DFT results

Calculations on Mo2O3 (R-3c, No. 167) with r2SCAN+DMFT on the frontier bands at 600 K, paramagnetic yield a lasting local moment by DMFT on the frontier bands of 2.8 μB.
Calculations on V2O3 (C2/c, No. 15) (bands: r2scan, kelvin: 600) with r2SCAN+DMFT on the frontier bands at 600 K, paramagnetic yield a lasting local moment by DMFT on the frontier bands of 1.9 μB.